{"compound": "tetragonal ZrPd2Si2", "space_group": "I4/mmm", "system": "Ge dopant on a Si site, 1 in every 10 substituted", "method": "DFT (LDA)", "density of states within about 0.4 eV of the Fermi level [states/eV per atom]": 0.514}
{"compound": "cubic HfTaFe4", "space_group": "F-43m", "system": "neutral antisite Ta on the Fe sublattice, supercell of 24 atoms", "method": "mBEEF", "density of states within about 0.4 eV of the Fermi level [states/eV per atom]": 0.769, "spin polarisation near the Fermi level [%]": -10.71, "net spin moment of the cell [μB]": 25.93, "largest spin moment on one atom [μB]": 2.250}
{"compound": "IrBiO4", "space_group": "P21/c", "method": "vdW-DF-cx", "density of states within about 0.4 eV of the Fermi level [states/eV per atom]": 0.553}
{"compound": "monoclinic Hf4CoBi2", "space_group": "C2/c", "system": "Ir dopant on a Co site, 1 in every 4 substituted", "method": "DFT-PBEsol", "density of states within about 0.4 eV of the Fermi level [states/eV per atom]": 0.738}
{"compound": "Y2NiAl4Si2", "space_group": "I4/mmm", "system": "neutral Ni-on-Si antisite, 36-atom cell", "method": "r2SCAN+rVV10", "density of states within about 0.4 eV of the Fermi level [states/eV per atom]": 0.326}
{"compound": "monoclinic Ca3Ir2Si4", "space_group": "C2/m", "method": "DFT-HSE06", "density of states within about 0.4 eV of the Fermi level [states/eV per atom]": 0.328}
{"compound": "monoclinic TaPt4", "space_group": "C2/m", "system": "neutral N at an interstitial site, supercell of 30 atoms", "method": "DFT-r2SCAN", "density of states within about 0.4 eV of the Fermi level [states/eV per atom]": 0.798}
{"compound": "trigonal HfZrTaS6", "space_group": "P312", "system": "neutral Zr self-interstitial, supercell of 27 atoms", "method": "r2SCAN+rVV10", "density of states within about 0.4 eV of the Fermi level [states/eV per atom]": 0.397}
{"compound": "TaNbMoAl9", "space_group": "Cm", "system": "neutral Al vacancy (next to 8 Al, 1 Mo and 3 Nb), 36-atom cell", "method": "DFT-PBEsol", "density of states within about 0.4 eV of the Fermi level [states/eV per atom]": 0.271, "net spin moment of the cell [μB]": 0.000, "largest spin moment on one atom [μB]": 0.000}
{"compound": "tetragonal RhNi2Zn3", "space_group": "P4/mmm", "system": "Co dopant on a Ni site, 1 in every 8 substituted", "method": "WC", "density of states within about 0.4 eV of the Fermi level [states/eV per atom]": 0.484}
{"compound": "tetragonal Co4PdSe8", "space_group": "I-4m2", "system": "neutral Co vacancy, supercell of 26 atoms", "method": "DFT-PBEsol", "density of states within about 0.4 eV of the Fermi level [states/eV per atom]": 0.578}
{"compound": "monoclinic Ta2PdSe6", "space_group": "C2/m", "system": "neutral antisite Ta on the Pd sublattice, supercell of 45 atoms", "method": "DFT-r2SCAN", "density of states within about 0.4 eV of the Fermi level [states/eV per atom]": 0.230}